hexagonal lanthanum oxide (P-3m1), interstitial Co (Co_i) by r2SCAN meta-GGA (remark: this charge state isn't settled) -> Bader charge of the Co atom (defect charge +5) 1.56 e, Bader charge of the Co atom (defect charge +4) 1.60 e, Bader charge of the Co atom (defect charge -3) -0.54 e
rhombohedral ZnInGaO4 (indium gallium zinc oxide) (R3m), interstitial Co (Co_i) by r2SCAN meta-GGA (remark: the guest may have taken a host atom's site; this charge state isn't settled) -> Bader charge of the Co atom (defect charge +4) 1.73 e